Simulation summary

When the decomposition of adsorbed RhCl(CO) to adsorbed RhCl and CO over the rhodium (211) surface with 5.6 preadsorbed CO per square nanometer (simulation cell of 1.07 nm² in the surface plane) is calculated with optB88-vdW//rev-vdW-DF2 (remark: the same calculation in rev-vdW-DF2 missed its lab check on clean surfaces' barriers; an adsorbed state may be short-lived; the saddle has no imaginary mode on a rigid slab; the saddle is mainly another motion than the bond's breaking), the activation barrier relative to the adsorbed reactant is 0.10 eV.
When dissociation of adsorbed CHCHN into C$_2$H$_2$* and N* on Al-terminated NiAl(100) is calculated with rev-vdW-DF2 (remark: this method missed its lab check; a much lower path may exist), the activation barrier relative to the adsorbed reactant is 1.75 eV.
When the reaction Ru(C6H6)(chd)* → Ru(chd)* + C6H6* on Ru(0001) precovered with 7.5 CO per nm² (1.59 nm² cell, chd: 1,3-cyclohexadiene) is calculated with RPBE//rev-vdW-DF2 (remark: the path may rise further; only an estimate, as no saddle converged; the reactant is unbound in this method, so this means little), the activation barrier relative to the adsorbed reactant is 1.05 eV.
We ran rev-vdW-DF2 on the surface reaction CH$_3$Br_ads → CH$_3$_ads + Br_ads on tetragonal MoSi$_2$(110) terminated by both Mo and Si atoms (remark: this method missed its lab check) and found that its activation barrier relative to the adsorbed reactant is 0.78 eV and its E$_{TS}$ relative to the gas-phase reactant is -0.07 eV.